[PBEsol on r2SCAN geometries] niobium nitride (NbN) (space group P-6m2), iridium diffusing by the vacancy mechanism, substituting for Nb, as a complex with a vacant Nb site (remark: the same calculation in r2SCAN missed its lab check): activation energy of diffusion at a fixed vacancy concentration = 2.11 eV
[PBEsol on r2SCAN geometries] Ru-Al compound RuAl (space group Pm-3m), hafnium diffusing by the vacancy mechanism, substituting for Al, as a complex with a vacant Al site (remark: the same calculation in r2SCAN missed its lab check; a structure wasn't relaxed in its final electronic state; the vacancy wasn't relaxed in its final electronic state): activation energy of diffusion at a fixed vacancy concentration = 3.36 eV